Formula; Symmetry; Case; Theory; Result; experiment
TiNb2MoN4; P-3m1; biaxially strained by -1% in the (0001) plane; GGA-PBEsol; calculated electronic band gap 0.00 eV; -
NaAuTe; Cmcm; on the lattice of CuAuTe; optB88-vdW; density of electronic states g(E) within roughly 0.2 eV on either side of the Fermi level 0.273 states/eV per atom; -
CdInGaO4; Imma; -2.25% biaxial strain in the (100) plane; GGA-PBE; "reciprocal of the direction-averaged inverse hole effective mass 1.297 m_0; E_strain 10.61 meV/atom; average of the two in-plane principal stresses (tension taken as positive) -5.556 GPa"; -
PtPdGeSi; Pm; -; GGA-PBEsol; "smallest first-neighbour distance of palladium 2.436 Å; largest Pd–ligand distance in the first coordination shell 3.035 Å"; -
InS; -; 2D form; HSE06@PBE; calculated minimum direct band gap 2.876 eV; -
TiN; Fm-3m; fixed TiC cell; MACE-MPA-0 (machine-learned potential); "G_Hill 137.4 GPa; E_VRH 336.0 GPa; single-crystal elastic constant C11 411.6 GPa; single-crystal elastic constant C12 97.41 GPa; single-crystal elastic constant C44 125.6 GPa; Poisson's ratio ν_H in the Hill approximation 0.223"; "unstrained TiN (Fm-3m): Young's modulus 440 GPa, Poisson's ratio 0.25; unstrained TiN (cubic, Fm-3m): shear modulus 192 GPa, C11 625 GPa, C12 165 GPa, C44 163 GPa"
LiZn3SbO6; R-3c; -; GGA-PBEsol; enthalpy of formation -1.43 eV atom⁻¹; -
ZrSiC2; P3m1; -; GGA-PBEsol; enthalpy of formation -0.06 eV atom⁻¹; -